Calculated properties

rock-salt HfC (Fm-3m, No. 225)
functional: optPBE-vdW
average DOS within approximately ±0.4 eV of the Fermi level: 0.139 states/eV per atom

Cr2B (I4/mcm, No. 140), antimony-on-chromium substitution, 1 out of 16
functional: DFT-HSE06
average DOS within approximately ±0.4 eV of the Fermi level: 0.427 states/eV per atom

Mg3Zn8Al (Cm, No. 8), neutral aluminum-on-zinc antisite (site 2 of 4), simulation box of 36 atoms
functional: rev-vdW-DF2
average DOS within approximately ±0.4 eV of the Fermi level: 0.296 states/eV per atom

Sc3ZnC (Cmcm, No. 63)
functional: vdW-DF3-opt2
average DOS within approximately ±0.4 eV of the Fermi level: 0.990 states/eV per atom